Calculated properties

| crystal | space group | system | functional | remark | result |
|---|---|---|---|---|---|
| Mn<sub>3</sub>As | Cmcm, no. 63 | j: 1.0, double counting: fixed, bands: r2scan, kelvin: 600 | r2SCAN+DMFT at 600 K with J = 1 eV and a fixed double counting, paramagnetic, with an assumed rate for phonons | - | paramagnetic ρ<sub>DMFT</sub>(600 K) 275 μΩ-cm; paramagnetic DMFT Seebeck coefficient at 600 K -12.9 μV K⁻¹ |
| YSbTe | Pnma, no. 62 | - | a learned potential, harmonic, on a structure that the potential relaxed and DFT didn't | - | MLIP-predicted lowest ω<sub>opt</sub>(Γ) (< 0 if imaginary) 62 cm⁻¹; maximum phonon frequency at Γ from a machine-learned interatomic potential (no NAC) 206 cm⁻¹; lowest cell-doubling zone-boundary phonon frequency (MLIP, imaginary modes shown as negative) 38 cm⁻¹; imaginary soft-mode frequency from an ML potential (most negative value, 0 if none) 0 cm⁻¹; MLIP maximum phonon frequency 206 cm⁻¹; average phonon frequency from a machine-learning interatomic potential 121 cm⁻¹ |
| LiAg6Cd | C2/m | - | Meep, on r2SCAN | - | dense L/S contrast of the mask 95.4 %; mask ΔBF between two pitches 15.4 nm |
| Ga<sub>8</sub>GeO<sub>14</sub> | Pmc2<sub>1</sub>, no. 26 | (010) facet | r²SCAN | - | surface energy per unit area 1.62 J/m^2 |
| HgAs<sub>2</sub> | P6<sub>3</sub>/mmc, no. 194 | temperature: 600, bands: hse06, doping: 21 | Boltzmann transport with scattering in proportion to the density of states (r2SCAN's bands fitted to HSE06's, with spin-orbit coupling) | - | n-type Seebeck coefficient S (n = 10²¹ cm⁻³, T = 600 K, τ⁻¹ ∝ DOS) -42 μV K⁻¹; p-type Seebeck coefficient S (p = 10²¹ cm⁻³, T = 600 K, τ⁻¹ ∝ DOS) 22 μV K⁻¹ |
| GdCo<sub>4</sub>B | P6/mmm, no. 191 | - | r²SCAN | - | formation enthalpy -0.20 eV/atom |
| Ti<sub>3</sub>TaCo<sub>8</sub> | R3m, no. 160 | - | r2SCAN+DMFT at 600 K with a fixed double counting, paramagnetic, with an assumed rate for phonons | with mostly assumed scattering | dc resistivity ρ at T = 600 K (DMFT) 52 μΩ-cm; S (DMFT, 600 K) -11.1 μV K⁻¹ |
| Mg6Se5S | C2/m | - | TASK | - | calculated TASK band gap indirectness (E<sub>dir</sub> − E<sub>g</sub>) 0.14 eV |